wurtzite GaN (P63mc), Mn on Ga's site next to Sn on Ga's site, charge 0, spin 5/2, about C1 symmetry, nucleus: Ga with 4 N at 1.90 to 1.98 Å, 3.23 Å from the atom with the most spin, the lower in isotropic coupling's size of 2 such / DD-PBE0 on HSE06 geometries / ⁶⁹Ga quadrupole coupling constant: 15.8 MHz / net unpaired spin inside the atomic Voronoi polyhedron: 0.009 electrons